Computed values

* SiTe in P-3m1, #164: DFT (r2SCAN) (remark: doubtful) density of states within about 0.4 eV of the Fermi energy 0.151 states/eV per atom
* Sc2CoAl8 in P4/mmm, neutral Al interstitial, 33-atom cell: hybrid DFT (HSE06) density of states within about 0.4 eV of the Fermi energy 0.289 states/eV per atom
* Hf4Bi2SbP in P-3m1, Zr substituting for Hf (3-fold site), 25% Zr: hybrid DFT (HSE06) density of states within about 0.4 eV of the Fermi energy 0.245 states/eV per atom
* Ca2Pd6Sb in C2/m, #12, Au incorporated on the Pd sublattice (Au_Pd) (10-fold site), 1 in 24: hybrid DFT (HSE06) density of states within about 0.4 eV of the Fermi energy 0.375 states/eV per atom
* Au12AgZn3 in P4/mmm, #123, neutral antisite Zn on the Au sublattice (Zn_Au) (site 5 of 5), 32-atom cell: OFR2 density of states within about 0.4 eV of the Fermi energy 0.296 states/eV per atom
* Mg3Pd12Ga in P4/mmm, #123: hybrid DFT (HSE06) density of states within about 0.4 eV of the Fermi energy 0.623 states/eV per atom
* C40 TaSi2, La incorporated on the Ta sublattice (La_Ta), 1 in 18: r²SCAN+SOC density of states within about 0.4 eV of the Fermi energy 0.277 states/eV per atom
* awaruite (Ni3Fe): hybrid DFT (HSE06) density of states within about 0.4 eV of the Fermi energy 0.262 states/eV per atom, spin polarization near EF -13.41 %, maximum local spin moment 3.523 μB; vs observed: ordered moment = 2.97 μB (Cu3Au type (L1_2), for Fe, 298 K, neutron diffraction and magnetization)
* 1T-NbTe2 in P-3m1, #164: MS-B86bl density of states within about 0.4 eV of the Fermi energy 0.579 states/eV per atom
* Pd3Ni3Sn2 in Pmmm, neutral Pd vacancy (next to 6 Ni, 2 Pd and 4 Sn), 32-atom cell: r²SCAN+rVV10 density of states within about 0.4 eV of the Fermi energy 0.665 states/eV per atom
* Zr5In in P-62m, #189, Hf incorporated on the Zr sublattice (Hf_Zr) (next to 2 In and 10 Zr), 1 in 30: mBEEF density of states within about 0.4 eV of the Fermi energy 0.958 states/eV per atom
* Ca5Ge3 in I4/mcm, Sb substituting for Ge (8-fold site), 1 in 12: DFT (r2SCAN) density of states within about 0.4 eV of the Fermi energy 0.271 states/eV per atom
* Au3Sn2Bi2 in C2/m, #12: mBEEF density of states within about 0.4 eV of the Fermi energy 0.380 states/eV per atom
* Hf2Cr3Ir in P63/mmc, Ti substituting for Hf, 25% Ti: TM density of states within about 0.4 eV of the Fermi energy 0.952 states/eV per atom
* IrRhNiAl3 in P3m1, Zn substituting for Al (next to 3 Ir, 2 Ni and 3 Rh), 1 in 18: r²SCAN+SOC density of states within about 0.4 eV of the Fermi energy 0.469 states/eV per atom
* Ca2AgZn4Ge3 in P-4m2, #115, neutral antisite Ag on the Zn sublattice (Ag_Zn) (site 3 of 3), 30-atom cell: DFT (LDA) density of states within about 0.4 eV of the Fermi energy 0.283 states/eV per atom